Calculated properties

K3NiH4Cl in P4/nmm, temperature: 300 by Boltzmann equation in PET-MAD, on a structure that the potential relaxed and DFT didn't -> mean lattice thermal conductivity κL at 300 K (BTE, machine learning potential) 1.36 W/mK, highest principal lattice thermal conductivity at 300 K from the Peierls–Boltzmann equation with a machine-learned force field 1.48 W/mK, lattice contribution to the thermal conductivity at 300 K, minimized over direction (Boltzmann equation, ML interatomic potential) 1.13 W/mK, κL,max/κL,min at 300 K (MLIP, BTE) 1.31, isotopically pure mean κL at 300 K (MLIP, BTE) 1.37 W/mK, mean frequency-normalised phonon linewidth at 300 K from MLIP-based Boltzmann transport 4.70 %
CdTe₂ in Pbca, temperature: 300 by Boltzmann equation in PET-OMAD, on a structure that the potential relaxed and DFT didn't -> mean lattice thermal conductivity κL at 300 K (BTE, machine learning potential) 0.46 W/mK, highest principal lattice thermal conductivity at 300 K from the Peierls–Boltzmann equation with a machine-learned force field 0.47 W/mK, lattice contribution to the thermal conductivity at 300 K, minimized over direction (Boltzmann equation, ML interatomic potential) 0.43 W/mK, κL,max/κL,min at 300 K (MLIP, BTE) 1.10, isotopically pure mean κL at 300 K (MLIP, BTE) 0.46 W/mK, mean frequency-normalised phonon linewidth at 300 K from MLIP-based Boltzmann transport 7.86 %
Mn₂AlHfSiN₅ in P2₁, temperature: 300, grain: 20 by Boltzmann equation in PET-OMat, on a structure that the potential relaxed and DFT didn't (remark: without scattering by spins) -> mean lattice thermal conductivity κL at 300 K (BTE, machine learning potential) 11.69 W/mK, highest principal lattice thermal conductivity at 300 K from the Peierls–Boltzmann equation with a machine-learned force field 12.13 W/mK, lattice contribution to the thermal conductivity at 300 K, minimized over direction (Boltzmann equation, ML interatomic potential) 10.87 W/mK, κL,max/κL,min at 300 K (MLIP, BTE) 1.12, isotopically pure mean κL at 300 K (MLIP, BTE) 11.78 W/mK, lattice thermal conductivity along the a axis at 300 K from the Boltzmann transport equation with a machine learning interatomic potential 12.05 W/mK
Hf₂ZrO₃ in P-62m, temperature: 300 by Boltzmann equation in PET-MAD, on a structure that the potential relaxed and DFT didn't (remark: without scattering by electrons) -> mean lattice thermal conductivity κL at 300 K (BTE, machine learning potential) 27.23 W/mK, highest principal lattice thermal conductivity at 300 K from the Peierls–Boltzmann equation with a machine-learned force field 28.16 W/mK, lattice contribution to the thermal conductivity at 300 K, minimized over direction (Boltzmann equation, ML interatomic potential) 25.35 W/mK, κL,max/κL,min at 300 K (MLIP, BTE) 1.11, isotopically pure mean κL at 300 K (MLIP, BTE) 28.62 W/mK, lattice thermal conductivity along the a axis at 300 K from the Boltzmann transport equation with a machine learning interatomic potential 28.16 W/mK